Computed values

Compound  Case  Method  Remark  Result
gas-phase ion-pair dissociation e⁻ + SiCl(NH$_2$) → Si(NH$_2$)⁺ + Cl⁻ + e⁻  -  B2GP-PLYP-D3(BJ)//ωB97X-D3(BJ)  not checked against measurements  thermochemical threshold at 0 K 7.73 eV
InGaZnO$_4$ in the amorphous phase  O atom (neighbours In at 2.10 Å (which has 5 O), In at 2.12 Å (5 O), In at 2.13 Å (5 O); 2.85 Å from the defect) at an O vacancy (charge +2; the missing O was bonded to 1 In, 1 Ga and 1 Zn; nearest metals Zn at 2.3 Å, In at 2.6 Å, Ga at 2.7 Å, Zn at 3.2 Å and In at 3.4 Å)  LAK ΔSCF on r2SCAN geometries  not checked against measurements; a learned potential made the glass; without the cell's charged background, about 0.2 eV higher per unit of positive charge  ΔE$_B$(O 1s) with respect to the pristine-film O average 0.14 eV